DFT results

Pd4GeSi3 (R3, rhombohedral); DFT-PBE; density of states within about 0.4 eV of the Fermi energy 0.364 states/eV per atom
LaIrSi3 (I4mm), neutral Ir vacancy, 45-atom cell; optB88-vdW; density of states within about 0.4 eV of the Fermi energy 0.334 states/eV per atom